Task: estimate the r2SCAN+U result for CoSb(PO4)2 (space group P-1).
Answer: magnetic moment per atom 0.00 μB per atom